Formula, Space group, System, Method, Remark, Result
anatase (O₂Ti), -, complex of F replacing O and Nb replacing Ti, HSE, -, binding energy (positive if they attract) (F_O(+1) + Nb_Ti(+1) → F_O–Nb_Ti(+2)) -0.20 eV
ilmenite MgO₃Ti, -, Al replacing Mg, r2SCAN with HSE06 band edges, further charges may be stable, transition level above valence band (+1/0) 4.34 eV; transition level below conduction band (+1/0) 0.97 eV
AgZnPS4, Pna21, "Zn on Ag's site, in the growth that favours it most", r2SCAN with HSE06 band edges, further charges may be stable, formation energy with Fermi level at valence band top (charge +1) -0.62 eV; formation energy with Fermi level at valence band top (charge 0) 1.89 eV; formation energy with Fermi level at valence band top (charge -1) 4.24 eV; formation energy with Fermi level at valence band top (charge -2) 7.50 eV; formation energy with Fermi level at valence band top (charge -3) 10.62 eV
thiospinel MnS₄Sc₂, -, "(110) face, top layer half a layer of S, then half a layer of Sc, half a layer of S and MnScS₂, from the bulk band edges", HSE, -, ionization potential 6.65 eV
BaLaBi2S6, P21/c, "(011) surface, ending in S over S and Bi, from the bulk band edges", r2SCAN+rVV10, -, electron affinity 3.59 eV
Eu₂GeI₆, No. 162, -, r2SCAN+rVV10, -, layer ionisation energy 4.25 eV; layer electron affinity 2.91 eV; layer net moment 14 μB per formula unit; layer thickness between outermost nuclei 3.57 Å; layer strain when freed 0.0 %; layer spacing in the crystal 6.98 Å
Ag₂GeS₄Sn, No. 31, Ag-on-Sn antisite, r2SCAN with HSE06 band edges, -, zero phonon line (hole capture at charge -3) 1.59 eV; relaxation energy (hole capture at charge -3) 0.39 eV; mean phonon energy (hole capture at charge -3) 25 meV; lower bound on the Huang Rhys factor (hole capture at charge -3) 16.0; classical barrier to nonradiative capture (hole capture at charge -3) 0.91 eV; emission peak if radiative (hole capture at charge -3) 1.20 eV
RuSiY, No. 62, "(001) face, top layer Y, then Si", r²SCAN, -, outer atoms move out from slab middle (Y) -0.03 Å
Ag2GeS3, Cc, "S vacancy, site 4a at 0.14 0.08 0.4, in the growth that favours it most", r2SCAN with HSE06 band edges, further charges may be stable, formation energy with Fermi level at valence band top (charge 0) 0.68 eV
FeSe₄Ta, No. 31, -, r2SCAN+rVV10, -, exfoliation energy 22.4 meV/Å²; exfoliation energy 75 meV/atom; layer states at Fermi level 0.18 per eV per atom; layer band overlap 0.08 eV; layer work function 5.25 eV
ordered GeSe₀.₇₅S₀.₂₅, No. 31, "(100) face, top layer Ge₂Se₂, then Ge₂SeS, from the bulk band edges", HSE, -, electron affinity 3.58 eV
KAgSe, P4/nmm, "(001) surface, ending in K over Se, from the bulk band edges", HSE, -, electron affinity 1.25 eV
Te₂TlTm, No. 166, "(0001) face, top layer half a layer of Tl, then Te, from the bulk band edges", r2SCAN+rVV10, 4f levels left out, ionization potential 3.24 eV
GaIr₂Nb₂Sb, No. 122, Sb vacancy, r2SCAN with HSE06 band edges, -, transition level above valence band (+1/0) 0.50 eV; transition level below conduction band (+1/0) 0.48 eV
sinoite (N₂OSi₂), -, complex of F replacing O and a N-on-O antisite, r²SCAN, -, transition level above valence band (+1/0) 0.83 eV
ScₓY₁₋ₓS (x = 0.733), No. 225, random-alloy phase, r²SCAN, -, formation energy -2.13 eV/atom